crystal; space group; system; functional; result
ScNb2VB4; Amm2; Ta substituting for V, 1 in 4; r2SCAN; average DOS within approximately ±0.4 eV of the Fermi level 0.406 states/eV per atom
Ge2Si; Pm; O_i^0 defect, 24-atom cell; PBE; maximum change in position of a host atom 0.455 Å